crystal  symmetry  case  method  calculated bandgap energy [eV]  lab value
zinc-blende InP  F-43m  +1% biaxial strain in the (001) plane  PBEsol  0.22  unstrained InP (zincblende, F-43m): band gap 1.34 eV (298 K, direct)